DFT results

We ran HSE06 on orthorhombic Hf₃Ti₃Si₄ (Amm2) (remark: doubtful: it includes the strain energy of another functional's geometry) and found that its mixing energy relative to Hf₃Si₂ and Ti₃Si₂ in the P4/mbm structure is 43.33 meV per atom.